First-principles data

1. RbK2TiBr6 in P1: r2SCAN+U+rVV10 shifted to the HSE06 gap long-wavelength refractive index 1.72, ε_inf 2.95, refractive index at 589 nm 1.76, birefringence Δn at long wavelengths 0.020, birefringence at 589 nm 0.025, V-number 21